Computed values

Crystal & Space group & Functional & Remark & Bulk elastic modulus [GPa] \\
\hline
Ca1 Mg2 S3 & Immm & PET-OMat-S (machine-learned potential) & - & 66 \\
Ru1 Zn1 Zr2 & P4/mmm & DFT-PBEsol & - & 149 \\
ordered In0.8Al0.2P0.4As0.6 & Cm & PET-OMAD-S (machine-learned potential) & - & 61 \\
ordered GdTa0.5Nb0.5O4 & P2 & SevenNet-l3i5 (machine-learned potential) & - & 137 \\
Au1 N3 Ti4 & P6_3/mmc & PET-OMat-S (machine-learned potential) & - & 205 \\
Sr2MgS2I2 & I4/mmm & N12 & - & 36 \\
Ag3 As2 Cs3 & R-3m & DFT-HSE06 & - & 18 \\
Cu8 Ni1 & I4/mmm & MEAM (force field) & - & 147 \\
As1 Bi1 P2 Sb2 Sc6 & C2/m & PET-MAD-S 1.6 (machine-learned potential) & - & 79 \\
Bi1 In1 Na2 Se4 & P2/m & DFT-PBEsol & - & 39 \\
LT-TiPtGe & - & DFT (LDA) & - & 178 \\
Hf2 N4 Ti1 V1 & R-3m & DFT-r2SCAN & - & 277 \\
Ag1 Se4 Sr2 Y1 & P2/m & DFT-r2SCAN & - & 54 \\
ordered Ti3Mo0.5W1.5Rh & I4mm & PET-OMat-S (machine-learned potential) & - & 181 \\
Au1 C1 Zr2 & Cmcm & PET-OMat-S (machine-learned potential) & - & 146 \\
ordered LaPtSb0.5P0.5 & P3m1 & PET-OMat-S (machine-learned potential) & - & 93 \\
Co1 Fe1 Ni3 & R3m & DFT-PBEsol & - & 221 \\
Al1 Cu1 Te2 & Pm & PET-MAD-S 1.6+D3(BJ) (machine-learned potential) & - & 30 \\
HfZrSi4 & P-1 & DFT-r2SCAN & - & 132 \\
Ba1 Bi1 Pt1 & P6_3/mmc & PET-MAD-S 1.6 (machine-learned potential) & - & 52 \\
Nb2 Ni1 & P4/nmm & MACE-MPA-0 (machine-learned potential) & - & 187 \\
Cu1 S3 Sc1 Sn1 & Cmc2_1 & DFT-PBEsol & - & 39 \\
Ir1 La6 O14 Rh1 & C2/m & DFT-PBEsol & doubtful & 121 \\
CaSc4Ni5 & P4/mmm & DFT-PBEsol & - & 98 \\
Co1 Cr1 Pt2 & P4/mmm & PET-OMat-S (machine-learned potential) & - & 171 \\
Co1 Rh1 & P3m1 & PET-OMat-S (machine-learned potential) & - & 188 \\
Ir3 Pd1 Yb2 & R-3m & SevenNet-l3i5 (machine-learned potential) & - & 165 \\
Al1 Mo1 Ru1 & I4mm & PET-OMat-S (machine-learned potential) & - & 211 \\
Bi2 Ca1 F8 & I4/mmm & SevenNet-0 (machine-learned potential) & - & 69 \\
In2 Li1 Sr3 & P2/m & MACE-MPA-0 (machine-learned potential) & - & 23 \\
In2Ga4P5As & P3m1 & SevenNet-0 (machine-learned potential) & - & 65 \\
Br1 Sb1 Te1 & P3m1 & r2SCAN+D3(BJ) & - & 23 \\